We ran derived from AMSET without the carriers' screening of phonons (r2SCAN's bands fitted to HSE06's, with spin-orbit coupling), and from the phonons' Boltzmann equation (r2SCAN) on Ba2ZnN2 [I4/mmm] (temperature: 300) and found that its dimensionless figure of merit at 600 K, optimized over hole concentration, with the phonon thermal conductivity scaled from 300 K is 0.3.

When Li2CeP2 [P-3m1, no. 164] is calculated with HSE06, the theoretical electronic band gap is 1.47 eV.

We ran r²SCAN on Li2Cu9NiGa4S16 [I-42m, no. 121] and found that its net magnetization is 0.08 Bohr magnetons per atom.

We ran r²SCAN on NdPtSe3 [Cmcm, no. 63] (remark: 4f levels left out) and found that its theoretical electronic band gap is 0.00 eV.

When ZnGa2GeAs4 [I-42m, no. 121] is calculated with r2SCAN+rVV10, the ΔE_f is -0.33 eV/atom.

When Cs2Ag3 [Immm, no. 71] is calculated with PBEsol, the volume per atom is 32.0 Å3/atom.

When ZnAl2SiN4 [I-42m, no. 121] is calculated with r²SCAN, the ΔE_f is -1.29 eV/atom.

When Mg6ZrS8 [Fm-3m, no. 225] is calculated with HSE06, the theoretical electronic band gap is 3.01 eV.